Simulation summary

Compound	Symmetry	Case	Functional	Result
ScSr<sub>4</sub>O<sub>5</sub>	I4/m, no. 87	-	PET-OMat, harmonic, on a structure that the potential relaxed and DFT didn't	lowest Γ-point optical phonon frequency from a machine-learned potential (negative if imaginary) 93 cm⁻¹; highest zone-centre mode wavenumber from an ML force field neglecting LO/TO splitting 607 cm⁻¹; lowest phonon frequency at cell-doubling wavevectors from a machine-learning potential (negative if imaginary) 52 cm⁻¹; imaginary soft-mode frequency from an ML potential (most negative value, 0 if none) 0 cm⁻¹; maximum phonon frequency (machine-learning potential) 739 cm⁻¹; average vibrational frequency calculated with a machine-learned force field 233 cm⁻¹
Nb15Al3Sn2	P2/m	-	DFT (r2SCAN)	theoretical E<sub>g</sub> 0.0 eV
ZrMn<sub>3</sub>S<sub>5</sub>	C2/m, no. 12	-	r2SCAN+rVV10	average volume per atom 18 Å³ per atom
ZrPdCoO<sub>6</sub>	Pca2<sub>1</sub>, no. 29	-	r2SCAN+U	formation energy per atom -1.7 eV atom⁻¹
Sc<sub>2</sub>MgO<sub>4</sub>	Fd-3m, no. 227	-	AFQMC on the volume (with the RPA's size correction and r2SCAN's curve)	AFQMC bulk modulus 160 GPa; volume from auxiliary-field quantum Monte Carlo 11.93 Å³ per atom
Mo<sub>6</sub>Al<sub>4</sub>O<sub>15</sub>	R-3c, no. 167	-	the RPA on the spins' coupling (on r2SCAN+U's orbitals)	FM stabilisation energy in the random-phase approximation (RPA) -697 meV per magnetic atom
SnSiSe3	Ibam	-	rev-vdW-DF2	calculated density 4.30 g/cm^3; energy relative to competing phases 54 meV per atom
Ag2Hf2O5	P-1	no spin	DFT (r2SCAN)	calculated density 8.06 g/cm^3; cohesive energy per atom 6.10 eV atom⁻¹